## 3C-carborundum, Ti at the Si position, neutral, 1e20 defects/cm³
r²SCAN + T-matrix and Boltzmann transport results
remark: this method missed its lab check; may not be converged in the phonon mesh
κph at 300 K for a 20 nm phonon-boundary scattering length: 31.1 W/(m·K)
κph at 300 K for a 100 nm phonon-boundary scattering length: 71.2 W/(m·K)
κph at 300 K for a 1000 nm phonon-boundary scattering length: 133 W/(m·K)

## bixbyite In2O3 in Ia-3, interstitial As, charge +3, no free-carrier scattering, 1e20 defects/cm³
r²SCAN + T-matrix and Boltzmann transport results
remark: this method missed its lab check on dopants that give free carriers; the defect's scattering is probably a little low; rough, as an atom is too loosely held to be harmonic
κph at 300 K for a 20 nm phonon-boundary scattering length: 2.76 W/(m·K)
κph at 300 K for a 100 nm phonon-boundary scattering length: 3.49 W/(m·K)
κph at 300 K for a 1000 nm phonon-boundary scattering length: 4.15 W/(m·K)